Computed values

Calculations on Co4Rh (I4/m) with optPBE-vdW yield an energy of formation of 0.0 eV/atom. With r2SCAN, we obtain for InGaAlTe4 (P-42_1m) (P-4 chemical order, 33% hetero-pairs) (remark: doubtful: it includes the strain energy of another functional's geometry) an energy of formation of -0.4 eV/atom. With HSE06, we obtain for SrAu3Ni2 (P6/mmm) an energy of formation of -0.2 eV/atom. With r2SCAN, we obtain for BeHgGe2P4 (Aem2) an energy of formation of -0.1 eV/atom. With r²SCAN+rVV10, we obtain for MgCdCu3Sn (P6_3mc) (remark: doubtful: it includes the strain energy of another functional's geometry) an energy of formation of -0.1 eV/atom. With r2SCAN, we obtain for SnGeSe2 (Fd-3m) an energy of formation of -0.3 eV/atom. Calculations on TiCrB4 (P6/mmm) with MS-PBEl yield an energy of formation of -0.6 eV/atom. Calculations on CrFePt6 (P4/mmm) with rMS-RPBEl yield an energy of formation of -0.3 eV/atom. Calculations on Hf2TiSe3Te3 (Cm) with HSE06 (remark: doubtful: it includes the strain energy of another functional's geometry) yield an energy of formation of -1.2 eV/atom. With HSE06, we obtain for Ga3AlN2Sb2 (Pm) (remark: doubtful: it includes the strain energy of another functional's geometry) an energy of formation of -0.1 eV/atom. With r2SCAN, we obtain for SrAu2Ga2 (Fddd) an energy of formation of -0.5 eV/atom. With LDA, we obtain for Te7O6F30 (R-3) (remark: doubtful: it includes the strain energy of another functional's geometry) an energy of formation of -2.0 eV/atom. Calculations on IrAg (Pm-3m) with RPA@PBEsol (remark: doubtful: it includes the strain energy of another functional's geometry) yield an energy of formation of 0.8 eV/atom. With LDA, we obtain for RuPd2NiSi4 (Pm) an energy of formation of -0.6 eV/atom. With r2SCAN, we obtain for Sc2Pd3ZnSi4 (P-4m2) an energy of formation of -0.7 eV/atom. Calculations on Ga4GeO4 (Cmc2_1) with SevenNet-l3i5 (machine-learned potential) yield an energy of formation of -1.3 eV/atom.